Relaxed structures from a DFT study of the gas-phase abstraction Al(N(CH3)2)3 + H → Al(CH3NCH2)(N(CH3)2)2 + H2

They can include metastable forms and fragments. Learned potentials proposed many of the starting structures.

The reactants' complex (1 Al, 6 C, 19 H and 3 N atoms, doublet), relaxed in ωB97X-D3(BJ):
29
pbc="F F F"
Al -0.367 -0.241 -0.972
C -1.549 -2.105 0.915
H -1.636 -2.662 -0.029
H -0.805 -2.617 1.559
H -2.52 -2.154 1.442
N -1.18 -0.736 0.655
C -1.057 0.066 1.847
H -2.024 0.113 2.384
H -0.749 1.088 1.585
H -0.315 -0.357 2.554
C 1.606 -2.243 -0.248
H 1.015 -2.779 -1.005
H 2.679 -2.383 -0.477
H 1.423 -2.714 0.74
N 1.264 -0.843 -0.246
C 2.006 -0.068 0.717
H 1.869 -0.452 1.749
H 1.684 0.981 0.688
H 3.09 -0.113 0.499
C -1.524 2.373 -0.929
H -1.933 2.765 -1.885
H -2.327 1.791 -0.446
H -1.323 3.254 -0.283
N -0.345 1.559 -1.116
C 0.731 2.279 -1.758
H 0.452 2.666 -2.761
H 1.061 3.154 -1.159
H 1.61 1.627 -1.894
H -0.837 -1.249 -2.123
